Relaxed structures from a DFT study of these cases:
- interstitial P in NbSi2 (P6222)
- a neutral Nb vacancy in NbSi2 (P6222)
- P trapped at a vacancy of Nb in NbSi2 (P6222)
- a neutral Si vacancy in NbSi2 (P6222)
- P trapped at a vacancy of Si in NbSi2 (P6222)
- P migration by the interstitial mechanism in NbSi2 (P6222); on the way P takes a site of Si and pushes that atom out

They can include metastable forms, forms that only their symmetry keeps from distorting, and reference structures, such as a clean host or a free molecule. Many lattices were held, and may come from another functional. Learned potentials proposed many of the starting structures, and made any amorphous part.

A supercell (54 Nb, 1 P and 107 Si atoms), relaxed in r2SCAN:
162
Lattice="0 0 13.1813 14.4181 0 0 -7.209 12.4864 0" pbc="T T T"
P 1.111 0.64 1.098
Si 5.949 0.662 1.097
Si 10.748 0.657 1.099
Nb -1.175 2.066 1.095
Nb 3.582 2.067 1.098
Nb 8.413 2.081 1.099
Si 1.271 3.55 1.103
Si 6.075 3.506 1.098
Si 10.879 3.502 1.097
Si -1.264 4.816 1.1
Si 3.549 4.82 1.1
Si 8.349 4.82 1.098
Nb -3.604 6.243 1.098
Nb 1.207 6.247 1.099
Nb 6.01 6.244 1.097
Si -1.137 7.667 1.098
Si 3.668 7.665 1.098
Si 8.473 7.669 1.1
Si -3.669 8.982 1.096
Si 1.143 8.983 1.098
Si 5.943 8.978 1.098
Nb -6.006 10.434 1.1
Nb -1.195 10.407 1.097
Nb 3.601 10.402 1.098
Si -3.498 11.811 1.093
Si 1.264 11.829 1.099
Si 6.038 11.81 1.098
Nb 2.385 0.011 3.249
Nb 7.207 0.001 3.295
Nb 12.019 0.003 3.293
Si -0.021 1.325 3.329
Si 4.806 1.317 3.29
Si 9.612 1.315 3.296
Si 7.209 2.847 3.295
Si 12.013 2.847 3.289
Si 2.408 2.864 3.301
Nb 0 4.159 3.299
Nb 4.807 4.161 3.294
Nb 9.614 4.16 3.294
Si -2.403 5.478 3.296
Si 2.405 5.482 3.296
Si 7.21 5.478 3.295
Si -0.001 7.009 3.295
Si 4.807 7.007 3.296
Si 9.612 7.009 3.295
Nb -2.404 8.323 3.294
Nb 2.404 8.325 3.296
Nb 7.209 8.324 3.293
Si -4.806 9.639 3.289
Si 0 9.638 3.296
Si 4.806 9.637 3.296
Si -2.403 11.168 3.299
Si 2.403 11.172 3.295
Si 7.199 11.16 3.305
Si 3.657 0.658 5.48
Si 8.471 0.658 5.492
Si 13.271 0.658 5.502
Nb 1.203 2.082 5.492
Nb 6.005 2.08 5.49
Nb 10.813 2.081 5.492
Si -1.264 3.503 5.495
Si 3.547 3.505 5.495
Si 8.349 3.504 5.492
Si 1.262 4.82 5.495
Si 6.069 4.82 5.492
Si 10.874 4.82 5.492
Nb -1.201 6.242 5.492
Nb 3.604 6.243 5.494
Nb 8.41 6.243 5.491
Si -3.666 7.666 5.491
Si 1.141 7.665 5.493
Si 5.947 7.666 5.492
Si -1.141 8.982 5.491
Si 3.666 8.982 5.493
Si 8.473 8.982 5.49
Nb -3.608 10.405 5.489
Nb 1.202 10.405 5.492
Nb 6.009 10.406 5.493
Si -6.059 11.829 5.485
Si -1.264 11.829 5.492
Si 3.542 11.829 5.492
Si 1.139 0.657 7.689
Si 5.944 0.657 7.687
Si 10.75 0.658 7.689
Nb -1.2 2.081 7.693
Nb 3.602 2.079 7.689
Nb 8.41 2.081 7.688
Si 1.265 3.504 7.692
Si 6.07 3.504 7.689
Si 10.877 3.504 7.69
Si -1.263 4.82 7.691
Si 3.542 4.818 7.691
Si 8.349 4.82 7.689
Nb -3.603 6.243 7.689
Nb 1.202 6.242 7.691
Nb 6.008 6.242 7.689
Si -1.139 7.666 7.689
Si 3.667 7.666 7.69
Si 8.474 7.667 7.688
Si -3.666 8.982 7.687
Si 1.14 8.982 7.689
Si 5.946 8.98 7.69
Nb -6.006 10.406 7.685
Nb -1.202 10.405 7.687
Nb 3.607 10.406 7.689
Si -3.541 11.829 7.686
Si 1.264 11.828 7.688
Si 6.072 11.829 7.689
Nb 2.405 0 9.886
Nb 7.21 -0.001 9.885
Nb 12.017 -0.001 9.886
Si 0.007 1.322 9.893
Si 4.809 1.317 9.883
Si 9.613 1.315 9.887
Si 2.399 2.839 9.898
Si 7.21 2.847 9.886
Si 12.015 2.848 9.889
Nb -0.001 4.159 9.89
Nb 4.804 4.159 9.888
Nb 9.612 4.161 9.887
Si -2.402 5.477 9.887
Si 2.404 5.475 9.886
Si 7.21 5.476 9.886
Si -0.001 7.008 9.887
Si 4.806 7.008 9.886
Si 9.612 7.008 9.886
Nb -2.403 8.324 9.886
Nb 2.403 8.324 9.887
Nb 7.21 8.323 9.886
Si -4.806 9.638 9.883
Si 0.001 9.639 9.885
Si 4.807 9.637 9.886
Si -2.403 11.17 9.883
Si 2.403 11.171 9.885
Si 7.205 11.165 9.876
Si -6.07 11.803 12.048
Si 3.684 0.653 12.076
Si 8.472 0.659 12.082
Si 13.264 0.655 12.073
Nb 1.203 2.059 12.13
Nb 6.008 2.082 12.084
Nb 10.814 2.08 12.085
Si -1.263 3.503 12.089
Si 3.546 3.501 12.088
Si 8.35 3.503 12.083
Si 1.261 4.822 12.079
Si 6.07 4.819 12.083
Si 10.875 4.82 12.083
Nb -1.202 6.241 12.085
Nb 3.604 6.24 12.083
Nb 8.411 6.245 12.084
Si -3.665 7.665 12.082
Si 1.14 7.665 12.082
Si 5.947 7.664 12.082
Si -1.14 8.981 12.083
Si 3.667 8.982 12.083
Si 8.472 8.98 12.089
Nb -3.607 10.406 12.08
Nb 1.203 10.405 12.082
Nb 6.013 10.405 12.085
Si -1.258 11.827 12.082
Si 3.542 11.828 12.083
